Relaxed structures from a DFT study of interstitial Fe at the 90° Shockley partial in Ge (Fd-3m)

They can include metastable forms and reference structures, such as a clean host or a free molecule. Learned potentials proposed many of the starting structures, and made any amorphous part.

The defect in the dipole's cell (FeGe576, net moment 2 μB), relaxed in r2SCAN:
577
Lattice="19.6782 -19.7375 0.0104 21.9969 19.7375 -0.0297 0 0 16.0607" pbc="T T T"
Ge 20.507 -16.855 0.016
Ge 22.787 -16.017 0.014
Ge 15.738 -13.565 0.013
Ge 22.696 -13.56 0.01
Ge 18.056 -12.736 0.015
Ge 24.975 -12.693 0.007
Ge 11.009 -10.297 0.015
Ge 18.024 -10.269 0.01
Ge 24.948 -10.251 0.004
Ge 20.345 -9.45 0.008
Ge 20.376 -6.987 0.008
Ge 27.269 -6.994 -0.005
Ge 15.733 -6.159 0.002
Ge 22.7 -6.163 0.004
Ge 29.575 -6.193 0.018
Ge 8.612 -6.143 0.008
Ge 15.834 -3.689 0.003
Ge 22.805 -3.702 0.005
Ge 29.61 -3.747 0.026
Ge 3.828 -2.875 0.02
Ge 18.207 -2.879 0.002
Ge 25.137 -2.877 -0.004
Ge 18.522 -0.426 0.009
Ge 1.127 0.416 0.032
Ge 20.856 0.417 -0.011
Ge 35.526 2.819 0.005
Ge 7.673 2.918 -0.005
Ge 21.149 2.87 0
Ge 14.356 3.02 0.016
Ge 30.616 3.584 0.035
Ge 23.496 3.702 -0.002
Ge 37.829 3.706 -0.003
Ge 16.659 3.765 0.003
Ge 30.649 6.088 0.01
Ge 16.719 6.201 0.006
Ge 23.607 6.164 -0.003
Ge 32.998 6.934 -0.013
Ge 19.024 7.007 -0.002
Ge 25.949 6.977 0.002
Ge 25.981 9.446 -0.004
Ge 12.159 9.457 -0.014
Ge 19.045 9.454 0.001
Ge 14.458 10.254 0.024
Ge 21.348 10.283 -0.007
Ge 28.315 10.262 0.007
Ge 21.314 12.74 -0.009
Ge 28.289 12.74 -0.006
Ge 16.72 13.505 -0.014
Ge 23.618 13.566 -0.012
Ge 23.522 16.026 -0.013
Ge 18.895 16.834 -0.014
Ge 3.494 -0.412 0.082
Ge 7.95 0.45 0.072
Ge 14.433 12.685 0.059
Ge 31.921 -2.989 0.158
Ge 13.924 0.642 0.275
Ge 32.486 -0.649 0.689
Ge 11.604 0.649 1.304
Ge 34.795 -0.633 1.73
Ge 11.042 3.002 1.841
Ge 12.198 -6.082 1.942
Ge 12.234 -3.577 1.874
Ge 24.338 0.407 1.938
Ge 8.717 7.068 1.937
Ge 17.049 -16.854 2.023
Ge 19.342 -16.014 2.025
Ge 19.238 -13.557 2.018
Ge 26.125 -13.526 1.999
Ge 14.505 -12.795 2.018
Ge 21.54 -12.731 2.015
Ge 14.503 -10.298 2.01
Ge 21.505 -10.274 2.012
Ge 28.377 -10.249 1.983
Ge 16.842 -9.463 2.019
Ge 30.691 -9.494 2.002
Ge 9.838 -9.436 2.024
Ge 23.808 -9.438 2.013
Ge 30.683 -7.076 2.009
Ge 16.876 -6.983 2.022
Ge 23.835 -6.987 2.011
Ge 9.844 -6.926 2.011
Ge 19.221 -6.17 2.018
Ge 26.145 -6.169 2.004
Ge 5.032 -3.686 2.033
Ge 19.327 -3.702 2.021
Ge 26.237 -3.715 2.006
Ge 35.223 -3.022 2.012
Ge 21.677 -2.875 2.009
Ge 28.549 -2.911 2.042
Ge 7.355 -2.826 2.043
Ge 14.679 -2.816 1.987
Ge 21.966 -0.42 1.99
Ge 28.809 -0.448 1.96
Ge 17.492 0.423 2.038
Ge 39.368 0.42 1.989
Ge 4.266 2.887 2.015
Ge 17.716 2.881 2.014
Ge 24.653 2.861 1.992
Ge 34.171 3.53 2.001
Ge 27.047 3.645 1.986
Ge 20.038 3.705 2.009
Ge 6.51 3.769 1.98
Ge 13.271 3.898 1.997
Ge 27.129 6.127 1.993
Ge 34.16 6.052 1.992
Ge 20.144 6.163 2.005
Ge 13.298 6.303 2.011
Ge 29.491 6.926 2.032
Ge 15.607 7.035 2.014
Ge 22.463 6.996 2.002
Ge 29.506 9.429 2.012
Ge 15.611 9.461 2.026
Ge 22.498 9.458 2.002
Ge 17.903 10.28 2.008
Ge 24.819 10.282 2
Ge 17.865 12.723 2.008
Ge 24.794 12.749 1.999
Ge 20.151 13.556 2
Ge 27.114 13.584 2
Ge 20.051 16.007 1.993
Ge 22.33 16.848 1.993
Ge 22.017 19.31 2.003
Ge 32.971 -6.283 2.104
Ge 15.178 -0.385 2.085
Ge 4.669 0.435 2.088
Ge 31.709 2.764 2.114
Ge 32.957 -3.86 2.165
Ge 7.084 -0.355 2.197
Ge 31.103 0.354 2.417
Ge 11.741 -0.356 3.608
Ge 35.76 0.351 3.833
Ge 11.13 -2.764 3.909
Ge 38.175 -0.438 3.938
Ge 27.664 0.382 3.938
Ge 9.887 3.855 3.862
Ge 9.873 6.278 3.922
Ge 20.515 -16.85 4.032
Ge 22.793 -16.009 4.032
Ge 15.73 -13.584 4.019
Ge 22.692 -13.559 4.023
Ge 18.05 -12.75 4.022
Ge 24.979 -12.728 4.017
Ge 11.007 -10.303 4.026
Ge 18.023 -10.283 4.021
Ge 24.94 -10.284 4.015
Ge 20.345 -9.46 4.019
Ge 27.232 -9.466 3.998
Ge 13.336 -9.429 4.008
Ge 20.378 -6.998 4.019
Ge 27.235 -7.039 4.01
Ge 13.352 -6.923 3.985
Ge 29.544 -6.306 4.013
Ge 22.697 -6.167 4.017
Ge 8.682 -6.054 4.029
Ge 15.714 -6.13 4.027
Ge 29.572 -3.901 4.027
Ge 36.335 -3.775 4.045
Ge 22.802 -3.709 4.013
Ge 15.789 -3.648 4.034
Ge 8.67 -3.533 4.023
Ge 3.799 -2.886 4.031
Ge 18.184 -2.864 4.029
Ge 25.124 -2.885 4.008
Ge 3.475 -0.422 4.037
Ge 25.35 -0.428 3.984
Ge 1.149 0.425 4.012
Ge 20.873 0.415 4.033
Ge 28.158 2.814 4.032
Ge 35.488 2.823 3.981
Ge 14.292 2.908 3.981
Ge 21.161 2.871 4.012
Ge 7.622 3.017 4.015
Ge 16.605 3.711 4.018
Ge 23.508 3.699 3.999
Ge 37.811 3.685 3.99
Ge 16.697 6.165 4.02
Ge 23.618 6.167 4.003
Ge 32.997 6.924 4.011
Ge 19.006 6.983 4.011
Ge 25.962 6.984 3.993
Ge 12.16 7.072 4.015
Ge 19.035 9.435 4.011
Ge 12.153 9.491 4.022
Ge 26 9.464 4.001
Ge 14.466 10.244 4.042
Ge 21.337 10.271 4.01
Ge 28.338 10.302 4.008
Ge 21.305 12.729 4.008
Ge 28.336 12.797 4.002
Ge 16.719 13.521 4.026
Ge 23.607 13.555 4.004
Ge 23.502 16.012 4
Ge 18.901 16.848 4
Ge 18.5 -0.41 4.086
Ge 14.035 0.446 4.063
Ge 30.6 3.579 4.149
Ge 30.641 6.084 4.075
Ge 14.449 12.665 4.078
Ge 31.801 -3.004 4.185
Ge 8.05 0.628 4.3
Ge 31.239 -0.651 4.722
Ge 10.359 0.64 5.342
Ge 28.918 -0.645 5.749
Ge 39.35 0.41 5.944
Ge 10.922 2.982 5.871
Ge 17.02 -16.864 6.033
Ge 19.322 -16.028 6.037
Ge 19.225 -13.568 6.034
Ge 26.124 -13.51 6.039
Ge 14.557 -12.741 6.026
Ge 21.53 -12.742 6.032
Ge 14.53 -10.262 6.013
Ge 21.493 -10.285 6.03
Ge 28.385 -10.258 6.001
Ge 23.797 -9.458 6.022
Ge 30.684 -9.461 6.038
Ge 9.838 -9.443 6.035
Ge 16.863 -9.446 6.025
Ge 16.892 -6.977 6.022
Ge 23.817 -7.011 6.025
Ge 30.68 -7.04 6.046
Ge 9.844 -6.937 6.033
Ge 19.234 -6.167 6.025
Ge 26.122 -6.206 6.018
Ge 12.193 -6.09 6.009
Ge 26.182 -3.77 6.021
Ge 5.015 -3.709 6.028
Ge 19.343 -3.705 6.024
Ge 12.221 -3.587 5.984
Ge 28.485 -3.023 6.008
Ge 21.69 -2.875 6.022
Ge 35.173 -2.923 6.031
Ge 7.317 -2.822 6.019
Ge 34.896 -0.456 5.958
Ge 21.986 -0.422 6.034
Ge 24.32 0.421 6.014
Ge 4.271 2.9 6.029
Ge 17.703 2.873 6.028
Ge 24.629 2.875 6.016
Ge 13.232 3.743 5.998
Ge 20.035 3.697 6.018
Ge 26.996 3.695 6.008
Ge 34.321 3.666 6.03
Ge 6.521 3.793 6.043
Ge 34.234 6.143 6.012
Ge 13.267 6.188 6.006
Ge 20.14 6.159 6.018
Ge 27.104 6.16 6.01
Ge 8.732 7.047 5.957
Ge 15.574 6.989 6.029
Ge 22.463 6.985 6.012
Ge 29.453 6.971 6.039
Ge 15.593 9.429 6.046
Ge 22.496 9.447 6.013
Ge 29.496 9.457 6.021
Ge 17.895 10.247 6.02
Ge 24.818 10.267 6.011
Ge 17.869 12.689 6.018
Ge 24.788 12.735 6.009
Ge 20.147 13.556 6.014
Ge 27.107 13.562 6.01
Ge 20.057 16.014 6.011
Ge 22.339 16.852 6.009
Ge 22.038 19.319 5.983
Ge 32.978 -6.266 6.09
Ge 32.954 -3.844 6.145
Ge 14.633 -2.814 6.067
Ge 6.803 -0.384 6.129
Ge 4.5 0.433 6.068
Ge 17.32 0.429 6.095
Ge 31.998 2.792 6.131
Ge 14.893 -0.346 6.203
Ge 32.618 0.379 6.441
Ge 10.228 -0.389 7.62
Ge 10.852 -2.802 7.916
Ge 27.946 0.333 7.855
Ge 36.041 0.381 7.93
Ge 9.889 3.842 7.912
Ge 20.506 -16.855 8.046
Ge 22.787 -16.017 8.044
Ge 15.74 -13.564 8.04
Ge 22.696 -13.559 8.04
Ge 18.057 -12.735 8.044
Ge 24.975 -12.693 8.037
Ge 11.015 -10.293 8.043
Ge 18.023 -10.268 8.04
Ge 24.948 -10.251 8.034
Ge 13.35 -9.45 8.023
Ge 20.345 -9.45 8.038
Ge 27.25 -9.433 8.009
Ge 13.38 -6.963 8
Ge 20.375 -6.988 8.038
Ge 27.269 -6.993 8.025
Ge 15.734 -6.157 8.032
Ge 22.7 -6.165 8.034
Ge 29.576 -6.192 8.048
Ge 8.613 -6.144 8.038
Ge 36.323 -3.798 8.014
Ge 8.528 -3.667 8.028
Ge 15.835 -3.688 8.033
Ge 22.803 -3.704 8.035
Ge 18.207 -2.879 8.032
Ge 25.135 -2.88 8.026
Ge 18.521 -0.426 8.039
Ge 25.518 -0.437 7.959
Ge 38.344 -0.435 7.988
Ge 20.855 0.417 8.019
Ge 28.197 2.799 7.956
Ge 35.532 2.821 8.038
Ge 7.673 2.918 8.025
Ge 21.15 2.869 8.031
Ge 14.357 3.02 8.047
Ge 23.498 3.703 8.025
Ge 37.833 3.708 8.027
Ge 16.66 3.765 8.033
Ge 30.665 6.105 8.007
Ge 16.72 6.201 8.036
Ge 23.604 6.165 8.024
Ge 9.865 6.263 7.966
Ge 33.011 6.94 8.02
Ge 12.164 7.037 8.009
Ge 19.026 7.006 8.028
Ge 25.945 6.974 8.015
Ge 25.978 9.444 8.024
Ge 12.159 9.458 8.017
Ge 19.047 9.454 8.031
Ge 21.35 10.282 8.022
Ge 28.312 10.259 8.031
Ge 21.314 12.739 8.021
Ge 28.29 12.74 8.025
Ge 16.72 13.506 8.016
Ge 23.619 13.565 8.019
Ge 23.523 16.025 8.018
Ge 18.895 16.835 8.017
Ge 29.612 -3.747 8.056
Ge 3.828 -2.876 8.051
Ge 3.494 -0.412 8.113
Ge 1.128 0.416 8.063
Ge 7.95 0.45 8.102
Ge 30.613 3.581 8.06
Ge 14.458 10.255 8.054
Ge 14.433 12.687 8.088
Ge 31.923 -2.987 8.189
Ge 13.925 0.642 8.305
Ge 32.485 -0.646 8.72
Ge 11.605 0.649 9.335
Ge 34.796 -0.633 9.758
Ge 12.235 -3.576 9.905
Ge 11.042 3.002 9.871
Ge 19.237 -13.556 10.049
Ge 26.125 -13.526 10.029
Ge 14.514 -12.792 10.047
Ge 21.539 -12.731 10.045
Ge 14.505 -10.295 10.04
Ge 21.504 -10.274 10.042
Ge 28.377 -10.248 10.013
Ge 16.844 -9.462 10.05
Ge 30.69 -9.494 10.033
Ge 23.807 -9.439 10.043
Ge 30.683 -7.076 10.04
Ge 23.835 -6.988 10.041
Ge 9.845 -6.924 10.042
Ge 19.221 -6.171 10.048
Ge 26.145 -6.17 10.034
Ge 12.2 -6.081 9.973
Ge 26.236 -3.717 10.036
Ge 35.222 -3.022 10.042
Ge 21.673 -2.879 10.04
Ge 14.68 -2.815 10.018
Ge 28.813 -0.456 9.99
Ge 21.962 -0.425 10.02
Ge 24.335 0.398 9.967
Ge 39.369 0.42 10.019
Ge 4.265 2.887 10.045
Ge 17.718 2.881 10.046
Ge 24.643 2.852 10.023
Ge 34.187 3.544 10.035
Ge 20.04 3.705 10.04
Ge 27.05 3.65 10.012
Ge 6.509 3.769 10.01
Ge 13.271 3.898 10.028
Ge 27.109 6.143 10.021
Ge 34.17 6.059 10.021
Ge 20.145 6.162 10.036
Ge 13.298 6.303 10.041
Ge 15.608 7.035 10.044
Ge 22.465 6.995 10.034
Ge 8.716 7.068 9.968
Ge 22.498 9.457 10.033
Ge 29.51 9.45 10.045
Ge 17.903 10.279 10.039
Ge 24.82 10.28 10.031
Ge 17.865 12.722 10.038
Ge 24.794 12.747 10.03
Ge 20.152 13.555 10.031
Ge 27.115 13.581 10.032
Ge 20.052 16.006 10.023
Ge 22.33 16.847 10.023
Ge 22.017 19.31 10.033
Ge 17.052 -16.853 10.053
Ge 19.344 -16.013 10.055
Ge 9.851 -9.435 10.055
Ge 16.876 -6.983 10.052
Ge 32.971 -6.283 10.135
Ge 5.033 -3.688 10.064
Ge 19.326 -3.704 10.051
Ge 28.549 -2.917 10.074
Ge 7.355 -2.826 10.073
Ge 15.178 -0.384 10.115
Ge 4.669 0.435 10.119
Ge 17.492 0.424 10.069
Ge 31.747 2.734 10.131
Fe 29.494 4.462 10.078
Ge 29.499 6.94 10.055
Ge 15.611 9.462 10.056
Ge 32.956 -3.86 10.198
Ge 7.084 -0.355 10.227
Ge 31.103 0.344 10.46
Ge 11.741 -0.356 11.638
Ge 11.131 -2.765 11.94
Ge 35.76 0.35 11.862
Ge 9.887 3.854 11.892
Ge 24.979 -12.728 12.047
Ge 24.94 -10.284 12.046
Ge 27.232 -9.466 12.029
Ge 13.341 -9.425 12.04
Ge 20.377 -6.999 12.049
Ge 27.234 -7.039 12.041
Ge 13.354 -6.921 12.016
Ge 29.544 -6.308 12.045
Ge 22.697 -6.168 12.048
Ge 22.8 -3.711 12.043
Ge 25.123 -2.887 12.039
Ge 25.348 -0.431 12.014
Ge 38.175 -0.438 11.967
Ge 1.149 0.425 12.042
Ge 27.664 0.374 11.96
Ge 35.496 2.823 12.013
Ge 14.293 2.908 12.011
Ge 21.164 2.87 12.044
Ge 7.621 3.017 12.045
Ge 16.605 3.711 12.048
Ge 23.514 3.7 12.036
Ge 37.817 3.685 12.021
Ge 23.619 6.168 12.036
Ge 9.873 6.277 11.951
Ge 33.016 6.929 12.037
Ge 19.008 6.983 12.042
Ge 25.964 6.98 12.039
Ge 12.16 7.072 12.045
Ge 19.036 9.434 12.041
Ge 25.998 9.46 12.034
Ge 21.338 10.271 12.042
Ge 21.305 12.728 12.039
Ge 28.338 12.794 12.035
Ge 23.607 13.554 12.035
Ge 23.502 16.011 12.03
Ge 18.901 16.848 12.03
Ge 20.515 -16.85 12.063
Ge 22.793 -16.009 12.063
Ge 15.731 -13.584 12.052
Ge 22.692 -13.559 12.054
Ge 18.051 -12.75 12.054
Ge 11.015 -10.3 12.059
Ge 18.024 -10.283 12.052
Ge 20.345 -9.46 12.05
Ge 8.683 -6.055 12.061
Ge 15.716 -6.129 12.057
Ge 29.571 -3.903 12.06
Ge 36.336 -3.775 12.075
Ge 15.79 -3.647 12.065
Ge 8.67 -3.533 12.054
Ge 3.799 -2.887 12.061
Ge 18.184 -2.863 12.06
Ge 3.475 -0.422 12.067
Ge 18.5 -0.41 12.117
Ge 14.035 0.446 12.094
Ge 20.873 0.415 12.064
Ge 28.167 2.803 12.084
Ge 30.673 6.082 12.126
Ge 16.698 6.165 12.05
Ge 12.152 9.491 12.052
Ge 14.466 10.244 12.072
Ge 28.336 10.295 12.05
Ge 14.449 12.665 12.108
Ge 16.719 13.521 12.055
Ge 31.8 -3.009 12.219
Ge 30.615 3.572 12.168
Ge 8.05 0.628 12.331
Ge 31.238 -0.659 12.763
Ge 10.359 0.64 13.372
Ge 28.916 -0.643 13.782
Ge 10.921 2.982 13.901
Ge 14.531 -10.263 14.045
Ge 28.385 -10.259 14.031
Ge 26.122 -6.206 14.049
Ge 12.193 -6.091 14.04
Ge 12.221 -3.587 14.015
Ge 28.483 -3.022 14.039
Ge 7.317 -2.822 14.05
Ge 34.898 -0.459 13.986
Ge 24.321 0.421 14.044
Ge 39.349 0.41 13.974
Ge 13.232 3.743 14.028
Ge 20.035 3.697 14.048
Ge 34.235 6.141 14.045
Ge 13.266 6.188 14.037
Ge 20.141 6.159 14.05
Ge 8.732 7.046 13.987
Ge 22.465 6.985 14.045
Ge 22.496 9.448 14.047
Ge 24.818 10.267 14.044
Ge 17.869 12.689 14.048
Ge 24.788 12.734 14.04
Ge 20.147 13.556 14.044
Ge 27.106 13.563 14.041
Ge 20.057 16.014 14.041
Ge 22.338 16.852 14.039
Ge 22.038 19.319 14.013
Ge 17.021 -16.864 14.065
Ge 19.323 -16.028 14.068
Ge 19.225 -13.568 14.066
Ge 26.123 -13.511 14.069
Ge 14.557 -12.741 14.06
Ge 21.53 -12.743 14.063
Ge 21.493 -10.286 14.061
Ge 23.797 -9.459 14.053
Ge 30.684 -9.462 14.068
Ge 9.839 -9.445 14.066
Ge 16.863 -9.446 14.057
Ge 16.892 -6.977 14.053
Ge 23.816 -7.011 14.056
Ge 30.68 -7.041 14.077
Ge 9.844 -6.938 14.064
Ge 32.979 -6.269 14.121
Ge 19.234 -6.167 14.055
Ge 26.181 -3.77 14.052
Ge 5.014 -3.709 14.058
Ge 19.343 -3.705 14.054
Ge 21.69 -2.874 14.053
Ge 35.174 -2.926 14.061
Ge 14.633 -2.814 14.098
Ge 21.986 -0.422 14.064
Ge 4.5 0.433 14.098
Ge 17.32 0.429 14.126
Ge 4.271 2.9 14.059
Ge 17.703 2.873 14.058
Ge 24.634 2.874 14.053
Ge 27.004 3.693 14.052
Ge 34.319 3.664 14.053
Ge 6.521 3.793 14.073
Ge 27.108 6.158 14.053
Ge 15.573 6.989 14.059
Ge 29.46 6.958 14.08
Ge 15.593 9.429 14.076
Ge 29.499 9.448 14.06
Ge 17.895 10.247 14.05
Ge 32.956 -3.848 14.178
Ge 6.803 -0.384 14.16
Ge 14.893 -0.346 14.234
Ge 32 2.786 14.175
Ge 32.623 0.377 14.474
Ge 10.228 -0.389 15.651
Ge 10.851 -2.802 15.946
Ge 27.944 0.344 15.882
Ge 9.889 3.842 15.942
Ge 27.25 -9.434 16.039
Ge 13.378 -6.966 16.031
Ge 36.324 -3.799 16.044
Ge 25.519 -0.433 15.99
Ge 38.343 -0.436 16.019
Ge 36.039 0.38 15.96
Ge 28.204 2.813 16.015
Ge 9.865 6.263 15.996
Ge 12.164 7.037 16.039
Ge 13.346 -9.455 16.054
Ge 8.528 -3.667 16.058
